Relaxed structures from a DFT study of Pd on Si's site at the Lomer edge dislocation in Si (Fd-3m)

They can include metastable forms and reference structures, such as a clean host or a free molecule. Learned potentials proposed many of the starting structures, and made any amorphous part.

The defect in the dipole's cell (PdSi559, charge -2), relaxed in r2SCAN with forces of up to 0.11 eV/Å left:
560
Lattice="19.118 -19.3038 -1.9265 19.1181 19.3038 1.9234 0 0 15.3992" pbc="T T T"
Si 19.198 -17.246 -0.002
Si 21.216 -15.864 -0.003
Si 17.386 -15.841 -0.003
Si 15.898 -11.675 -0.002
Si 19.634 -11.734 -0.004
Si 23.476 -11.729 -0.005
Si 12.124 -11.56 -0.002
Si 25.454 -10.363 -0.004
Si 14.049 -10.294 -0.001
Si 17.789 -10.311 -0.003
Si 21.559 -10.34 -0.006
Si 8.278 -6.472 0.001
Si 12.122 -6.471 0
Si 15.84 -6.301 -0.001
Si 19.552 -6.176 -0.007
Si 23.412 -6.153 -0.007
Si 27.362 -6.033 -0.005
Si 31.281 -6.047 -0.001
Si 10.2 -5.237 0.001
Si 6.494 -5.022 0
Si 13.907 -5.02 0
Si 17.595 -4.806 -0.005
Si 21.418 -4.781 -0.007
Si 25.307 -4.728 -0.006
Si 33.338 -4.74 -0.001
Si 29.336 -4.584 -0.003
Si 9.012 -1.243 0
Si 11.396 -1.24 0.002
Si 5.414 -0.764 0.001
Si 14.989 -0.761 -0.002
Si 1.543 -0.707 0.001
Si 18.853 -0.692 -0.004
Si 26.719 -0.694 -0.004
Si 35.906 -0.666 -0.002
Si 22.781 -0.499 -0.007
Si 31.961 -0.549 -0.002
Si 23.959 2.095 1.826
Si 18.849 -18.591 1.924
Si 17.579 -14.483 1.922
Si 21.398 -14.493 1.922
Si 19.533 -13.103 1.921
Si 23.4 -13.132 1.92
Si 15.825 -12.989 1.924
Si 10.194 -9.016 1.925
Si 14.055 -9.007 1.924
Si 17.795 -8.972 1.922
Si 21.563 -8.947 1.918
Si 25.455 -8.926 1.919
Si 29.312 -8.925 1.923
Si 8.263 -7.749 1.926
Si 12.127 -7.749 1.926
Si 15.9 -7.617 1.923
Si 23.481 -7.559 1.917
Si 19.644 -7.549 1.917
Si 27.383 -7.479 1.921
Si 10.204 -3.99 1.926
Si 6.589 -3.72 1.926
Si 13.819 -3.717 1.926
Si 17.409 -3.447 1.917
Si 21.253 -3.375 1.89
Si 25.205 -3.324 1.915
Si 33.471 -3.342 1.925
Si 29.355 -3.151 1.946
Si 8.513 -2.477 1.925
Si 11.893 -2.475 1.927
Si 4.99 -2.098 1.926
Si 15.419 -2.094 1.923
Si 19.217 -2.034 1.917
Si 23.124 -1.954 1.892
Si 35.573 -2.02 1.923
Si 27.157 -1.945 1.92
Si 31.577 -1.903 1.926
Si 7.943 1.897 1.925
Si 12.444 1.898 1.926
Si 3.94 2.024 1.925
Si 16.426 2.032 1.927
Si 20.263 2.079 1.926
Si 34.515 2.101 1.921
Si 27.602 2.433 1.89
Si 30.99 2.48 1.919
Si 10.197 3.113 1.927
Si 6.047 3.344 1.923
Si 14.334 3.35 1.93
Si 18.259 3.451 1.931
Si 22.054 3.507 1.932
Si 25.65 3.647 1.874
Si 32.915 3.723 1.924
Si 29.277 3.971 1.914
Si 8.258 7.487 1.924
Si 12.124 7.486 1.927
Si 16.023 7.576 1.93
Si 19.858 7.577 1.931
Si 23.604 7.623 1.922
Si 27.371 7.739 1.922
Si 10.195 8.93 1.926
Si 14.05 8.938 1.929
Si 17.939 8.967 1.93
Si 21.715 8.985 1.926
Si 25.451 9.008 1.924
Si 29.306 9.005 1.924
Si 23.683 12.995 1.924
Si 16.11 13.139 1.927
Si 19.976 13.11 1.926
Si 18.112 14.499 1.926
Si 21.929 14.488 1.925
Si 19.199 -17.246 3.848
Si 21.217 -15.864 3.847
Si 17.388 -15.839 3.848
Si 15.898 -11.675 3.848
Si 19.634 -11.734 3.846
Si 23.476 -11.728 3.845
Si 12.122 -11.563 3.846
Si 25.454 -10.362 3.845
Si 14.047 -10.296 3.847
Si 17.789 -10.311 3.846
Si 21.559 -10.339 3.843
Si 15.841 -6.301 3.847
Si 19.559 -6.167 3.832
Si 23.407 -6.155 3.838
Si 27.357 -6.036 3.846
Si 17.596 -4.804 3.842
Si 21.425 -4.764 3.825
Si 25.3 -4.731 3.837
Si 9.011 -1.242 3.85
Si 14.987 -0.762 3.848
Si 18.849 -0.703 3.846
Si 22.718 -0.662 3.842
Si 35.903 -0.664 3.848
Si 26.667 -0.563 3.808
Si 31.958 -0.543 3.846
Si 7.55 0.546 3.85
Si 3.606 0.67 3.849
Si 20.652 0.727 3.842
Si 24.518 0.773 3.779
Si 34.093 0.768 3.847
Si 28.109 1.237 3.838
Si 30.494 1.243 3.843
Si 6.174 4.744 3.848
Si 25.579 4.974 3.817
Si 33.014 5.025 3.848
Si 29.299 5.223 3.837
Si 8.235 6.041 3.849
Si 23.671 6.298 3.841
Si 27.364 6.439 3.831
Si 31.22 6.463 3.843
Si 25.455 10.292 3.849
Si 23.612 11.681 3.849
Si 22.121 15.845 3.85
Si 20.311 17.252 3.849
Si 8.278 -6.473 3.851
Si 12.121 -6.474 3.852
Si 31.284 -6.05 3.861
Si 10.2 -5.238 3.851
Si 6.494 -5.023 3.851
Si 13.906 -5.022 3.851
Si 33.337 -4.739 3.851
Si 29.336 -4.597 3.861
Si 11.394 -1.24 3.852
Si 5.414 -0.764 3.85
Si 1.541 -0.707 3.85
Si 12.851 0.551 3.851
Si 16.787 0.683 3.852
Si 10.193 4.576 3.851
Si 14.207 4.745 3.855
Si 18.089 4.815 3.857
Si 21.892 4.838 3.865
Si 12.153 6.042 3.853
Si 16.096 6.176 3.856
Si 19.946 6.212 3.859
Si 21.721 10.321 3.85
Si 14.054 10.369 3.854
Si 17.946 10.355 3.855
Si 16.031 11.739 3.854
Si 19.875 11.743 3.852
Si 12.134 11.818 3.854
Si 18.296 15.869 3.851
Si 18.848 -18.59 5.773
Si 17.581 -14.482 5.773
Si 21.398 -14.492 5.772
Si 19.534 -13.102 5.771
Si 23.4 -13.131 5.77
Si 15.827 -12.988 5.774
Si 10.186 -9.031 5.775
Si 14.053 -9.01 5.773
Si 17.797 -8.967 5.768
Si 21.561 -8.946 5.766
Si 25.452 -8.927 5.769
Si 29.311 -8.925 5.774
Si 8.263 -7.751 5.775
Si 12.121 -7.758 5.775
Si 15.899 -7.618 5.772
Si 23.479 -7.558 5.765
Si 19.646 -7.542 5.761
Si 27.38 -7.48 5.772
Si 10.202 -3.99 5.775
Si 6.588 -3.719 5.775
Si 13.817 -3.717 5.775
Si 17.403 -3.452 5.768
Si 21.224 -3.421 5.764
Si 25.165 -3.339 5.764
Si 33.459 -3.338 5.774
Si 29.309 -3.111 5.769
Si 8.512 -2.476 5.775
Si 11.891 -2.476 5.777
Si 4.988 -2.098 5.775
Si 15.417 -2.095 5.773
Si 19.213 -2.046 5.77
Si 23.071 -2.015 5.767
Si 35.567 -2.018 5.773
Si 27.053 -1.887 5.76
Si 31.562 -1.892 5.772
Si 7.944 1.897 5.775
Si 12.449 1.898 5.776
Si 3.941 2.025 5.774
Si 16.439 2.028 5.778
Si 20.289 2.058 5.773
Si 24.082 2.095 5.752
Si 34.518 2.102 5.772
Si 27.612 2.469 5.765
Si 30.993 2.476 5.77
Si 10.198 3.113 5.777
Si 6.048 3.344 5.773
Si 14.341 3.347 5.78
Si 18.28 3.44 5.778
Si 22.1 3.462 5.774
Si 25.685 3.709 5.766
Si 32.917 3.722 5.772
Si 29.299 3.987 5.77
Si 8.258 7.487 5.773
Si 12.125 7.485 5.777
Si 16.027 7.573 5.78
Si 19.862 7.573 5.782
Si 23.609 7.613 5.77
Si 27.365 7.722 5.761
Si 10.195 8.93 5.776
Si 14.053 8.935 5.779
Si 17.942 8.965 5.78
Si 21.719 8.979 5.773
Si 25.452 9.003 5.772
Si 29.3 8.995 5.767
Si 23.683 12.994 5.775
Si 16.109 13.14 5.778
Si 19.977 13.11 5.777
Si 18.112 14.499 5.776
Si 21.93 14.488 5.775
Si 19.199 -17.246 7.698
Si 21.217 -15.863 7.696
Si 17.389 -15.839 7.697
Si 15.901 -11.67 7.698
Si 19.634 -11.732 7.696
Si 23.474 -11.728 7.695
Si 12.123 -11.563 7.703
Si 25.452 -10.362 7.695
Si 14.048 -10.294 7.7
Si 17.793 -10.303 7.697
Si 21.558 -10.337 7.693
Si 8.277 -6.473 7.7
Si 12.119 -6.475 7.697
Si 15.838 -6.303 7.698
Si 19.547 -6.183 7.693
Si 23.403 -6.161 7.692
Si 27.351 -6.034 7.694
Si 31.272 -6.036 7.698
Si 10.199 -5.238 7.7
Si 6.494 -5.023 7.699
Si 13.904 -5.022 7.698
Si 17.593 -4.807 7.694
Si 21.41 -4.792 7.693
Si 25.294 -4.733 7.693
Si 33.332 -4.736 7.698
Si 29.312 -4.569 7.696
Si 9.011 -1.242 7.7
Si 11.394 -1.24 7.702
Si 5.413 -0.764 7.7
Si 14.988 -0.763 7.697
Si 1.541 -0.707 7.7
Si 18.849 -0.708 7.696
Si 22.712 -0.672 7.693
Si 35.902 -0.664 7.698
Si 26.653 -0.549 7.696
Si 31.956 -0.542 7.698
Si 7.55 0.546 7.7
Si 12.852 0.55 7.702
Si 3.605 0.67 7.699
Si 16.789 0.68 7.703
Si 20.653 0.718 7.699
Si 24.512 0.764 7.7
Si 34.093 0.769 7.697
Si 28.11 1.242 7.696
Si 30.494 1.245 7.698
Si 10.194 4.576 7.701
Si 6.174 4.744 7.698
Si 14.211 4.744 7.704
Si 18.099 4.808 7.703
Si 21.912 4.814 7.701
Si 25.596 5.011 7.697
Si 33.015 5.025 7.698
Si 29.305 5.232 7.697
Si 8.235 6.041 7.699
Si 12.155 6.04 7.702
Si 16.103 6.17 7.704
Si 19.962 6.199 7.702
Si 23.67 6.302 7.699
Si 27.38 6.461 7.698
Si 31.226 6.469 7.697
Si 21.724 10.315 7.7
Si 25.458 10.288 7.699
Si 14.056 10.366 7.705
Si 17.947 10.355 7.703
Si 16.031 11.739 7.702
Si 19.878 11.739 7.7
Si 23.614 11.677 7.699
Si 12.136 11.813 7.707
Si 22.118 15.846 7.699
Si 18.29 15.871 7.7
Si 20.308 17.253 7.699
Si 18.849 -18.591 9.623
Si 17.58 -14.482 9.623
Si 21.398 -14.492 9.622
Si 19.533 -13.102 9.621
Si 23.4 -13.131 9.62
Si 15.826 -12.987 9.622
Si 10.194 -9.016 9.625
Si 14.056 -9.006 9.624
Si 17.799 -8.967 9.626
Si 21.562 -8.946 9.62
Si 25.452 -8.926 9.62
Si 29.311 -8.924 9.621
Si 8.263 -7.748 9.625
Si 12.128 -7.748 9.624
Si 15.901 -7.616 9.624
Si 23.478 -7.558 9.621
Si 19.648 -7.542 9.626
Si 27.38 -7.479 9.62
Si 10.202 -3.991 9.625
Si 6.588 -3.72 9.624
Si 13.816 -3.718 9.624
Si 17.403 -3.452 9.62
Si 21.224 -3.421 9.619
Si 25.165 -3.338 9.62
Si 33.46 -3.339 9.624
Si 29.31 -3.112 9.623
Si 8.512 -2.477 9.624
Si 11.892 -2.476 9.627
Si 4.988 -2.098 9.625
Si 15.417 -2.096 9.623
Si 19.213 -2.046 9.624
Si 23.069 -2.015 9.622
Si 35.567 -2.018 9.622
Si 27.054 -1.888 9.631
Si 31.563 -1.893 9.623
Si 7.944 1.897 9.624
Si 12.449 1.897 9.626
Si 3.941 2.025 9.624
Si 16.439 2.028 9.626
Si 20.289 2.057 9.624
Si 24.086 2.097 9.643
Si 34.519 2.102 9.622
Si 27.612 2.47 9.627
Si 30.993 2.476 9.626
Si 10.199 3.113 9.626
Si 6.048 3.344 9.623
Si 14.341 3.347 9.63
Si 18.281 3.44 9.629
Si 22.101 3.46 9.628
Si 25.687 3.711 9.628
Si 32.917 3.722 9.623
Si 29.3 3.987 9.625
Si 8.257 7.487 9.623
Si 12.125 7.484 9.626
Si 16.028 7.571 9.627
Si 19.862 7.572 9.622
Si 23.61 7.613 9.627
Si 27.365 7.721 9.636
Si 10.194 8.929 9.625
Si 14.055 8.931 9.627
Si 17.942 8.965 9.625
Si 21.719 8.978 9.626
Si 25.453 9.003 9.625
Si 29.3 8.994 9.63
Si 23.682 12.994 9.622
Si 16.105 13.142 9.626
Si 19.975 13.11 9.624
Si 18.11 14.499 9.624
Si 21.928 14.488 9.623
Si 19.198 -17.246 11.548
Si 21.216 -15.864 11.546
Si 17.386 -15.841 11.547
Si 15.898 -11.674 11.548
Si 19.634 -11.733 11.546
Si 23.475 -11.729 11.545
Si 12.124 -11.559 11.55
Si 25.454 -10.362 11.546
Si 14.049 -10.293 11.549
Si 17.79 -10.31 11.547
Si 21.559 -10.339 11.545
Si 8.278 -6.472 11.55
Si 12.123 -6.471 11.55
Si 15.841 -6.3 11.549
Si 23.407 -6.155 11.546
Si 31.284 -6.051 11.537
Si 27.357 -6.036 11.544
Si 6.494 -5.022 11.549
Si 17.596 -4.804 11.547
Si 25.299 -4.731 11.549
Si 33.337 -4.74 11.547
Si 29.336 -4.597 11.534
Si 9.011 -1.243 11.549
Si 5.414 -0.764 11.55
Si 14.988 -0.763 11.547
Si 1.542 -0.707 11.55
Si 18.848 -0.702 11.546
Si 22.718 -0.662 11.545
Si 35.903 -0.664 11.548
Si 31.958 -0.543 11.549
Si 7.55 0.545 11.549
Si 3.606 0.67 11.549
Si 34.093 0.768 11.547
Si 6.173 4.744 11.548
Si 18.089 4.814 11.548
Si 21.893 4.837 11.535
Si 33.015 5.027 11.547
Si 8.234 6.04 11.549
Si 19.947 6.21 11.544
Si 21.721 10.321 11.548
Si 25.456 10.292 11.548
Si 14.055 10.367 11.547
Si 17.946 10.355 11.549
Si 16.031 11.739 11.549
Si 19.875 11.742 11.549
Si 23.612 11.681 11.548
Si 12.136 11.814 11.543
Si 22.118 15.845 11.549
Si 18.291 15.87 11.549
Si 20.308 17.252 11.548
Si 19.559 -6.167 11.555
Si 10.2 -5.237 11.55
Si 13.908 -5.02 11.55
Si 21.424 -4.763 11.561
Si 11.395 -1.24 11.552
Si 26.667 -0.563 11.582
Si 12.852 0.551 11.552
Si 16.788 0.682 11.554
Si 20.652 0.726 11.556
Si 24.519 0.773 11.616
Si 28.109 1.237 11.554
Si 30.494 1.243 11.552
Si 10.193 4.576 11.55
Si 14.207 4.745 11.553
Si 25.579 4.973 11.58
Si 29.299 5.223 11.558
Si 12.152 6.041 11.552
Si 16.097 6.174 11.553
Si 23.672 6.297 11.556
Si 27.364 6.438 11.566
Si 31.221 6.464 11.551
Si 29.355 -3.15 13.448
Si 18.85 -18.591 13.473
Si 17.58 -14.483 13.472
Si 21.398 -14.493 13.471
Si 19.533 -13.103 13.471
Si 23.4 -13.132 13.47
Si 15.825 -12.99 13.473
Si 10.193 -9.016 13.474
Si 14.055 -9.007 13.473
Si 17.795 -8.972 13.472
Si 21.563 -8.947 13.469
Si 25.454 -8.927 13.47
Si 29.312 -8.925 13.472
Si 8.263 -7.748 13.475
Si 12.127 -7.749 13.474
Si 15.9 -7.617 13.473
Si 23.481 -7.558 13.47
Si 19.644 -7.549 13.471
Si 27.383 -7.479 13.471
Si 10.204 -3.99 13.475
Si 6.589 -3.72 13.474
Si 13.82 -3.715 13.475
Si 17.41 -3.447 13.471
Si 21.252 -3.375 13.494
Si 25.205 -3.324 13.47
Si 33.471 -3.342 13.473
Si 8.513 -2.477 13.474
Si 11.893 -2.475 13.476
Si 4.99 -2.098 13.475
Si 15.421 -2.093 13.473
Si 19.217 -2.035 13.476
Si 23.123 -1.955 13.497
Si 35.573 -2.02 13.472
Si 27.157 -1.945 13.47
Si 31.577 -1.903 13.47
Si 7.943 1.897 13.474
Si 12.444 1.898 13.476
Si 3.94 2.024 13.474
Si 16.426 2.032 13.476
Si 20.263 2.08 13.47
Si 34.516 2.101 13.473
Si 27.603 2.433 13.502
Si 30.991 2.48 13.477
Si 10.196 3.113 13.476
Si 6.047 3.344 13.473
Si 14.334 3.349 13.48
Si 18.259 3.452 13.477
Si 22.057 3.505 13.47
Si 25.648 3.643 13.521
Si 32.916 3.723 13.47
Si 29.278 3.97 13.481
Si 8.258 7.487 13.473
Si 12.124 7.486 13.476
Si 16.024 7.574 13.476
Si 19.859 7.576 13.471
Si 23.604 7.622 13.474
Si 27.372 7.739 13.474
Si 10.194 8.93 13.474
Si 14.051 8.936 13.475
Si 17.94 8.966 13.474
Si 21.715 8.985 13.473
Si 25.451 9.007 13.473
Si 29.306 9.005 13.472
Si 23.683 12.995 13.473
Si 16.109 13.139 13.475
Si 19.976 13.11 13.474
Si 18.112 14.499 13.474
Si 21.929 14.488 13.473
Si 23.959 2.086 13.576
Si 7.551 0.545 15.399
Si 12.852 0.552 15.401
Si 3.606 0.67 15.399
Si 16.787 0.687 15.402
Si 20.649 0.754 15.397
Pd 24.703 0.761 15.405
Si 34.094 0.763 15.396
Si 28.115 1.151 15.396
Si 30.504 1.24 15.398
Si 10.192 4.577 15.4
Si 6.173 4.743 15.398
Si 14.204 4.747 15.403
Si 18.085 4.819 15.402
Si 21.88 4.849 15.399
Si 25.591 5.016 15.396
Si 33.015 5.025 15.397
Si 29.301 5.23 15.397
Si 8.234 6.041 15.399
Si 12.151 6.043 15.402
Si 16.093 6.178 15.404
Si 19.94 6.221 15.402
Si 23.663 6.308 15.398
Si 27.379 6.463 15.397
Si 31.224 6.466 15.397
Si 21.72 10.321 15.399
Si 25.455 10.293 15.398
Si 14.054 10.368 15.4
Si 17.947 10.353 15.401
Si 16.031 11.738 15.401
Si 19.875 11.743 15.399
Si 23.611 11.681 15.398
Si 12.135 11.817 15.398
Si 22.12 15.845 15.399
Si 18.296 15.869 15.4
Si 20.311 17.252 15.398
